Zn4Ir4MgLi3 in Cm was studied in DFT (PBEsol), where its ΔE_f equals -0.17 eV/atom.